Simulation summary

1. NbAl3 [I4/mmm], K migration by the vacancy mechanism, on Al's site, paired with a vacancy of Al: r2SCAN meta-GGA (remark: not checked against measurements) impurity–vacancy binding energy (positive if attractive) 0.54 eV
2. RuAl [#221], V solute, rich limits set by the pure elements or spontaneous vacancies, ignoring other compounds: RPBE on r²SCAN geometries (remark: the same calculation in r2SCAN missed its lab check; this route is in doubt) equilibrium activation energy Q for diffusion via Ru vacancies in the Ru-rich limit, measured from its lowest-energy site 5.09 eV, activation energy for Al-vacancy-mediated diffusion at equilibrium under Ru-rich conditions, referenced to the most stable site 5.59 eV, activation energy for Ru-vacancy-mediated diffusion at equilibrium under Al-rich conditions, referenced to the most stable site 1.86 eV, equilibrium activation energy Q for diffusion via Al vacancies in the Al-rich limit, measured from its lowest-energy site 7.43 eV